Computed values

* FePd5, (010) film, about 11 Å thick, with Pt for the outermost Pd: HSE06 (remark: doubtful) DOS within ~0.2 eV of EF 0.406 states/eV per atom
* tetragonal NiSiTh (space group I4_1md), (1 1 0) slab, 7.1 Å thin film: r²SCAN E_vac − EF 3.55 eV
* triclinic MgS7TeZn7 (space group P1), In-for-Zn substitution (InZn) (site 3 of 7), 1 of 14 replaced: BLYP (remark: doubtful: it includes the strain energy of another functional's geometry) energy of substitution 1.75 eV
* hexagonal B6Nb2Y (space group P6/mmm): HSE06 (remark: doubtful: it includes the strain energy of another functional's geometry) E_f -0.78 eV/atom
* rhombohedral Al6Ti7 (space group R-3m): rev-vdW-DF2 DOS within ~0.4 eV of EF 0.848 states/eV per atom
* IrN2 (space group P21/c), (001) surface, 4.6 Å film: SCAN (remark: doubtful: it includes the strain energy of another functional's geometry) E_surf 0.71 J m-2
* hexagonal GeLa2Rh3 (space group P6_3/mmc), (10-10) slab, 14.6 Å thin film: HSE06 DOS within ~0.2 eV of EF 0.483 states/eV per atom
* orthorhombic HMnNiO3 (space group Cmc2_1), Al-for-Mn substitution (AlMn), 1 of 4 replaced: r²SCAN+rVV10 cell spin magnetic moment 4 μB, largest single-site spin moment (m_max) 3.366 μB